DFT results

Formula & Space group & Case & Functional & Result \\
\hline
trigonal K3NaCr2O8 & - & at p = 3 GPa & GGA-PBEsol & calculated bandgap 2.97 eV \\
ordered MgS0.8Te0.2 & R3m, rhombohedral & - & GGA-PBEsol & mass density 2.567 g/cm^3; average nearest-neighbour interatomic distance 2.473 Å; lattice parameter a 4.095 Å; unit-cell edge length c 50.44 Å; Mg-site bond length averaged over the 4 nearest neighbours 2.518 Å \\